Computed values

- thermal ALD of Mo on Mo(110) from MoO2Cl2, then O2, then CH3OH, doses: 10 Pa for 2 s then 100 Pa for 10 s then 100 Pa for 10 s, with 5 s purges: a mean-field microkinetic model on optB88-vdW//rev-vdW-DF2 (worse than guessing on published processes) (remark: this model missed its lab check; saturation is unsure, as dense layers rebuild the surface; no growth of Mo, with solid MoO2 favoured; that may be false, as this functional puts deposition too far uphill) net Mo deposition per ALD cycle at 100 °C 0.00 atoms/nm², net Mo deposition per ALD cycle at 200 °C 0.00 atoms/nm², net Mo deposition per ALD cycle at 300 °C 0.00 atoms/nm², net Mo deposition per ALD cycle at 400 °C 0.00 atoms/nm²